## Cs₄Mn₃InCl₁₂ (space group Im3̄m, No. 229)
r2SCAN+U+rVV10 results
density-of-states mass of conduction electrons: 2.5 mₑ
effective conduction band density of states (300 K): 1e+20 cm⁻³
energy separation to the next conduction band of the same spin: 2.01 eV
hole effective mass: 0.88 mₑ
density of states effective mass of holes: 0.80 mₑ
300 K effective density of valence-band states NV: 1.8e+19 cm⁻³

## Zn₃GaAl (space group P6₃mc, No. 186)
r2SCAN meta-GGA results
NN Zn–Zn separation: 2.68 Å
first-neighbor distance r(Zn–Al): 2.74 Å
first-neighbor distance r(Zn–Ga): 2.79 Å

## Li8FeO6 (space group P-1)
r2SCAN+U results
mean atoms-in-molecules (AIM) charge on Li: 0.88 e
mean atoms-in-molecules (AIM) charge on Fe: 1.91 e
mean atoms-in-molecules (AIM) charge on O: -1.49 e

## Ru3RhAl4 (space group P4/mmm)
r2SCAN meta-GGA results
Vzz at the Rh nucleus: -2.11 ×10²¹ V/m²
(Vxx − Vyy)/Vzz at the Rh site: 0.00

## Hf₃V₂Ga₆ (space group Pmmn, No. 59)
r2SCAN meta-GGA results
normalized volume derivative of the magnetic moment, (V/M)(dM/dV): 2.66
bulk modulus (K): 123 GPa

## Cu2GeS3 (space group P31m)
r2SCAN meta-GGA results
resistivity × MFP, worst axis: 89.9 ×10⁻¹⁶ Ω m²

## hexagonal rubidium magnesium trifluoride (space group P6₃/mmc, No. 194)
r2SCAN meta-GGA results
band gap pressure coefficient: 123 meV/GPa
calculated volume deformation potential of the band gap aV: -8.00 eV
calculated direct-gap volume deformation potential aV: -8.00 eV
bulk modulus (K): 65.0 GPa

## Tl₂AgVBr₆ (space group P1̄, No. 2)
r2SCAN+U+rVV10 shifted to the HSE06 gap results
RI (long-wavelength limit): 2.20
high-frequency relative permittivity: 4.84
589 nm refractive index: 2.35
Δn(λ → ∞): 0.026
birefringence value (Δn) at λ = 589 nm: 0.072
direct absorption onset at α = 1 μm⁻¹: 2.36 eV

## YCo₂ (space group P6/mmm, No. 191)
r2SCAN meta-GGA results
remark: metallic, and in good metals electrons carry most of the heat
bulk modulus divided by modulus of rigidity: 2.16
longitudinal elastic wave velocity (vl): 5.15 km s⁻¹
transverse sound velocity: 2.76 km s⁻¹
mean sound velocity vm: 3.08 km s⁻¹
TD: 353 K
lower limit of lattice thermal conductivity: 0.88 W/(m·K)

## VFeRuAl (space group F4̄3m, No. 216)
r2SCAN meta-GGA results
volume-normalized absorption cross section of a small nanosphere in water (400–700 nm): 5.1 μm²/μm³
volume-normalized absorption cross section of a small nanosphere in water (700–1350 nm): 0.83 μm²/μm³

## double perovskite Sr₂ErRuO₆
r2SCAN meta-GGA results
density-of-states mass of conduction electrons: 1.9 mₑ
effective conduction band density of states (300 K): 6.6e+19 cm⁻³
energy separation to the next conduction band of the same spin: 0.37 eV
hole effective mass: 3.4 mₑ
density of states effective mass of holes: 4.9 mₑ
300 K effective density of valence-band states NV: 2.7e+20 cm⁻³

## Co₂FeSi (space group P4/mmm, No. 123)
r2SCAN meta-GGA results
450 nm reflectance: 55 %
550 nm reflectance: 55 %
633 nm reflectance: 50 %
650 nm reflectance: 49 %